triclinic C₁₆H₂₀CoMo₆N₆O₂₂ (P-1, No. 2); r2SCAN+rVV10; in-plane hole effective mass: 12 m_0; m_dh*: 8.3 m_0; valence-band effective DOS at 300 K: 6e+20 cm^-3; valence-band separation E_v1 − E_v2 within the VBM spin channel: 0.01 eV; depth of the opposite-spin valence-band top below the VBM: 0.58 eV
triclinic C₈H₂₀Cu₃N₂O₁₄P₄ (P-1, No. 2); r2SCAN+rVV10; in-plane hole effective mass: 6.3 m_0; m_dh*: 9.2 m_0; valence-band effective DOS at 300 K: 7e+20 cm^-3; valence-band separation E_v1 − E_v2 within the VBM spin channel: 0.06 eV; depth of the opposite-spin valence-band top below the VBM: 0.08 eV